DFT results

With r2SCAN meta-GGA, we obtain for Y6N5F in C2/m (+1% biaxial strain in the (001) plane) a volume of 14.9 Å³/atom.
With HSE06 hybrid DFT, we obtain for C1 N4 O1 Zr6 in C2 ((001) plane strained biaxially by +3%) a calculated band gap of 0.00 eV.
Calculations on Li4 Sc3 in I4/mmm with DFT (PBEsol) yield an elastic constant C33 of 37.72 GPa, an elastic constant C44 of 24.51 GPa, a Poisson's ratio (Hill average) of 0.247, a longitudinal speed of sound in a polycrystal of 5.337 km/s, a transverse speed of sound in a polycrystal of 3.093 km/s and an elastic Debye temperature of 372.7 K.
Calculations on Al2 In1 N4 Y1 in P3m1 ((0001) plane strained biaxially by +3%) with HSE06 hybrid DFT yield a calculated smallest direct gap of 2.398 eV.
Calculations on Co8 Sc1 Zr3 in R3m with LAK yield a calculated band gap of 0.00 eV.
Calculations on At1 Ba1 Li1 O6 Sr1 in F-43m with r2SCAN meta-GGA yield a mean electron effective mass of 0.54 m_e.
With r2SCAN meta-GGA, we obtain for Li2SiSO6 in R3 a mean electron effective mass of 0.99 m_e.
With PET-OMat-S (machine-learned potential), we obtain for Ni1 P2 Si1 in R3m a volume of 17.0 Å³/atom.
With r²SCAN+rVV10, we obtain for O8 Pb3 Sb2 in C2/m a shortest distance from Sb to its first shell of neighbours of 1.904 Å and a longest distance from Sb to its first shell of neighbours of 1.933 Å.
Calculations on Ca2 Hf1 S4 in Pbam with r2SCAN meta-GGA yield a formation energy of -2.17 eV/atom.
Calculations on Au4 Ba2 Ga1 Zn3 in P-4m2 ((001) plane strained biaxially by +1.5%) with r2SCAN meta-GGA yield a volume of 23.0 Å³/atom.
With SCAN+rVV10, we obtain for Ca1 O6 Se1 Zr1 in P312 (+1.6% biaxial strain in (11-20), no Poisson relaxation) a calculated smallest direct gap of 2.649 eV.
Calculations on Br5 Cs2 Li2 Na1 in P1 (uniaxial strain ∥ [100]: +3%, transverse dimensions constant) with GW (G0W0 from r²SCAN) yield a calculated smallest direct gap of 6.761 eV.
Calculations on Sr4PBr5 in C2/m with PET-MAD-S 1.6 (machine-learned potential) yield a formation energy of -2.30 eV/atom.
With DFT (PBEsol), we obtain for Pd2 Pu1 Si2 in I4/mmm (remark: doubtful: the result may have an error that comes from the set-up or the analysis) a largest spin moment on one atom of 4.846 μB.
With HSE06 hybrid DFT, we obtain for Co3 Fe3 Ga3 Hf1 Ti2 in Imm2 a volume of 12.3 Å³/atom.